Within hybrid DFT (HSE06), a Si_Ga center (site 1 of 2) in tetragonal AgAuGa2Se4 (I-4) (1 out of 10) is found to have a calculated largest gap near E_F of 0.928 eV and a calculated HOMO-LUMO gap of 0.000 eV.